Computed values

r2SCAN+rVV10 run on monoclinic C7H9CuIN in C2/c, monoclinic finished: m_e* = 2.60 m_e